[PBEsol ΔSCF on r2SCAN+rVV10 geometries] Ru(0001) surface with a monolayer of hydrogen adsorbed at fcc hollow sites, C atom (in C9H24NO3Si, which has no bond to the surface; bonded to 2 H and 2 C) of reacted (3-aminopropyl)triethoxysilane (turned into C9H24NO3Si (with H from the slab, with no bond to the surface)), coverage = 0.63/nm2 (remark: its lab check passed, but had no case like this; other products may be lower; the hole is probably overscreened in this small cell): core-level C 1s binding energy (from the Fermi level, calibrated to one measured line) = 286.07 eV
[HSE06 ΔSCF on r2SCAN+rVV10 geometries] gaseous cyclohexene, C atom (bonded to 2 H and 2 C; C-C 1.50 to 1.53 Å; one of 2 alike), in the isolated-molecule limit: core-level C 1s binding energy (from the vacuum level, calibrated to one measured line) = 290.53 eV, core-level C 1s binding-energy shift (relative to C bonded to 4 H in gaseous CH4) = -0.31 eV
[HSE06 ΔSCF on r2SCAN+rVV10 geometries] hydroxylated α-Al2O3(0001) (15.3 bridging OH/nm²), C atom (bonded to 3 H and C; one of 8 alike) of intact adsorbed Hf(OiPr)4, coverage = 0.73/nm2 (remark: its lab check passed, but had no case like this): core-level C 1s binding energy (from the vacuum level of the adsorbate-free surface, calibrated to one measured line) = 289.33 eV
[HSE06 ΔSCF on r2SCAN+rVV10 geometries] gaseous propionic acid (EtCOOH), C atom (bonded to 2 O and C), isolated molecule: core-level C 1s binding energy (from the vacuum level, calibrated to one measured line) = 295.20 eV, core-level C 1s binding-energy shift (relative to C bonded to 4 H in gaseous CH4) = 4.36 eV
[RPBE ΔSCF on r2SCAN+rVV10 geometries] (2×2) phase of fcc-site O on Ir(111) at 1/4 ML coverage, C atom (bonded to O and Co, and to Ir of the surface) of intact adsorbed CoCp(CO)2, coverage = 0.98/nm2 (remark: its lab check passed, but had no case like this; partly dissociated, with a bond stretched by over 18%; at best metastable, as a reacted form is lower; a bond of the surface opens): core-level C 1s binding energy (from the Fermi level, calibrated to one measured line) = 285.59 eV
[PBEsol ΔSCF on r2SCAN+rVV10 geometries] silanol-terminated SiO2 (α-cristobalite, (101) face) with 4.9 single ≡Si–OH sites per nm², C atom (in C7H11HfO2; bonded to 3 C and Hf) of the adsorbed product of the step O-Hf(MeCp)2(OMe)* + H2O → O-Hf(MeCp)(OH)(OMe)* + MeCpH (earlier: Hf(MeCp)2Me(OMe) binds at O-H and loses Me as CH4), coverage = 0.61/nm2 (remark: its lab check passed, but had no case like this; the product may have lower forms): core-level C 1s binding energy (from the vacuum level of the adsorbate-free surface, calibrated to one measured line) = 290.73 eV
[RPBE ΔSCF on r2SCAN+rVV10 geometries] pristine molybdenum (110) substrate, C atom (bonded to H and 2 C, and to 2 Mo of the surface; one of 4 alike) of intact adsorbed Ru(EtCp)2, coverage = 0.89/nm2 (remark: its lab check passed, but had no case like this; partly dissociated, with a bond stretched by over 18%): core-level C 1s binding energy (from the Fermi level, calibrated to one measured line) = 284.33 eV
[PBEsol ΔSCF on r2SCAN+rVV10 geometries] hydroxylated anatase TiO2(001), with 4.7 terminal OH per nm², C atom (in C9H21O3Ti; bonded to 3 H and C; one of 6 alike) of the adsorbed product of the step O-H* + Ti(OiPr)4 → O-Ti(OiPr)3* + iPrOH, coverage 0.78 per nm² (remark: its lab check passed, but had no case like this; the real surface's full reconstruction is left out; the product may have lower forms): core-level C 1s binding energy (from the vacuum level of the adsorbate-free surface, calibrated to one measured line) = 289.74 eV
[r2SCAN ΔSCF on r2SCAN+rVV10 geometries] amorphous InGaZnO4 with 6.9 OH per nm², C atom (bonded to 3 H and Al; C-Al 1.97 Å) of intact adsorbed AlMe2Cl, coverage 0.86 per nm² (remark: its lab check passed, but had no case like this; one small patch, and a learned potential made the glass; the surface is metastable, as it has a lower form; a bond of the surface opens): core-level C 1s binding energy (from the vacuum level of the adsorbate-free surface, calibrated to one measured line) = 288.33 eV
[r2SCAN ΔSCF on r2SCAN+rVV10 geometries] clean (010)-oriented NiSi surface (Pnma convention, b shorter than a and c), C atom (bonded to O and Co, and to Ni of the surface) of intact adsorbed CoCp(CO)2, coverage = 0.89/nm2 (remark: its lab check passed, but had no case like this; the thin slab distorts; the surface is metastable, as it has a lower form; partly dissociated, with a bond stretched by over 18%; a bond of the surface opens): core-level C 1s binding energy (from the Fermi level, calibrated to one measured line) = 285.84 eV
[r2SCAN ΔSCF on r2SCAN+rVV10 geometries] gaseous 1,3-butadiene, C atom (bonded to H and 2 C; one of 2 alike), in the isolated-molecule limit: core-level C 1s binding energy (from the vacuum level, calibrated to one measured line) = 290.81 eV, core-level C 1s binding-energy shift (relative to C bonded to 4 H in gaseous CH4) = -0.03 eV, initial-state part of the C 1s shift (relative to C bonded to 4 H in gaseous CH4) = 0.88 eV, final-state (screening) part of the C 1s shift (relative to C bonded to 4 H in gaseous CH4) = -0.91 eV
[r2SCAN ΔSCF on r2SCAN+rVV10 geometries] bare Cu(111), C atom (in CO; bonded to O, and to 3 Cu of the surface) of reacted tricarbonyl(1,3-cyclohexadiene)ruthenium (split into C8H8O2Ru (on Cu) and CO (on Cu)), coverage 1.14 per nm² (remark: its lab check passed, but had no case like this; other products may be lower): core-level C 1s binding energy (from the Fermi level, calibrated to one measured line) = 285.63 eV